Crystal & Symmetry & System & Method & Remark & Result \\
\hline
Mg$_{2}$InSbN$_{4}$ & Pmn2$_{1}$ & Fe-for-Mg substitution (FeMg), in equilibrium with the host's decomposition products & r2SCAN with HSE06 band edges & further charges may be stable & formation energy for E$_{F}$ in the middle of the band gap 0.21 eV \\
VCrGeC & P-3m1 & - & r2SCAN + SOC & - & magnetocrystalline anisotropy coefficient -0.31 MJ/m³; anisotropy energy E$_{ani}$ -0.091 meV per magnetic atom \\